DFT results

beta-NaN3, Na_i[0], 32-atom simulation cell, N-rich chemical potentials / GGA-PBEsol / formation energy 2.30 eV